Within r2SCAN, tetraboron carbide (space group Cmc2₁) is found to have a shear modulus of 205 GPa and an elastic modulus (E) of 481 GPa. Experiment gives B4C (R-3m) a shear modulus of 188 GPa (ceramic, hot pressed, 21.7 wt% C) and a Young's modulus of 448 GPa (293 K).